First-principles data

Within DD-RSH-CAM, As incorporated on the Al sublattice in ordered In0.5Al0.5P (space group #115) is found to have a nearest-neighbor As-P distance (charge state +2) of 2.35 angstrom, a magnitude of the As displacement from its lattice site for defect charge +2 of 0.00 angstrom, a nearest-neighbor As-P distance (charge state -1) of 2.51 angstrom and a magnitude of the As displacement from its lattice site for defect charge -1 of 0.01 angstrom.